1. a-InGaZnO₄ (cooling rate 3 K/ps), In atom (with a share of the trapped electrons; neighbours O at 2.09, 2.18, 2.23 and 2.28 Å; nearest metal Zn at 2.81 Å; 1.86 Å from the defect) at an O vacancy (charge 0; the missing O was bonded to 2 In and 1 Zn; nearest metals Zn at 1.6 Å, In at 1.9 Å, In at 1.9 Å, Ga at 3.3 Å and Zn at 3.6 Å): r2SCAN meta-GGA (remark: not checked against measurements; a learned potential made the glass; with the core hole its sign may differ) initial-state In 1s binding-energy shift (relative to its element's mean in the defect-free film) 0.49 eV, initial-state In 1s binding-energy shift (relative to the same atom without the defect) 0.50 eV